formula & symmetry & system & theory & result & measured \\
\hline
Ru3Ni & Pmm2 & - & MACE-MPA-0 (machine-learned potential) & Voigt–Reuss–Hill shear modulus 145.6 GPa; modulus of elasticity (Hill average) 375.3 GPa; Poisson's ratio from the Hill-averaged bulk and shear moduli 0.289; polycrystalline longitudinal sound velocity 6.565 km/s; isotropic aggregate V$_S$ 3.575 km/s; Debye temperature Θ$_D$ from the average sound velocity 502.5 K & - \\
CrCo3S6 & R-3 & - & N12 & net spin moment 0.08 μB/atom & - \\
SrIn & R$\bar{3}$m & started as CuPt type & HSE12s & bulk modulus K 23 GPa & - \\
HfPdCuIn & F$\bar{4}$3m & - & PBEsol & C$_{44}$ 80.04 GPa; Poisson's ratio from the Hill-averaged bulk and shear moduli 0.370; polycrystalline longitudinal sound velocity 4.244 km/s; isotropic aggregate V$_S$ 1.928 km/s; Debye temperature Θ$_D$ from the average sound velocity 254.3 K & - \\
Li$_3$Sn & Fm$\bar{3}$m & - & r2SCAN & D(E) averaged from about 0.2 eV below to about 0.2 eV above E$_F$ 0.313 states/eV per atom; ⟨v$_F$⟩ 8.458 10⁵ m/s & - \\
MgY$_2$Ag & P4/mmm & - & HSE06 & D(E) averaged from about 0.2 eV below to about 0.2 eV above E$_F$ 0.561 states/eV per atom; ⟨v$_F$⟩ 5.295 10⁵ m/s & - \\
Na$_2$MgSiS$_4$ & I$\bar{4}$2m & - & HSE06 & average volume per atom 20.3 Å3/atom & - \\
ditellurium iodide & C2/m & - & TASK & harmonic mean of the directional hole effective masses 0.333 m₀ & - \\
V2MoPb & Ama2 & - & r2SCAN & 589 nm reflectivity 61.41 %; n(193 nm) 1.913 & - \\
B2 RuGa & Pm-3m & -1.5% biaxial strain in the (001) plane & HSE06 & D(E) averaged from about 0.2 eV below to about 0.2 eV above E$_F$ 0.503 states/eV per atom; ⟨v$_F$⟩ 8.579 10⁵ m/s; strain energy 5.444 meV/atom; half-trace of the in-plane stress tensor (compression negative) -5.261 GPa & - \\
cesium bromide & Pm$\bar{3}$m & on the lattice of TlBr & MS0 & calculated band-gap energy 5.24 eV & unstrained CsBr (CsCl type, Pm-3m): band gap = 7.3 eV (mostly low-temperature values) \\
AuAgS$_4$ & P2/c & - & PET-OMat-S (machine-learned potential) & E$_f$ -0.02 eV atom⁻¹ & - \\